## Mg3SSe2 in Immm, #71, +1% biaxial strain in the (001) plane
DFT-PBEsol results
atomic volume: 20 A^3/atom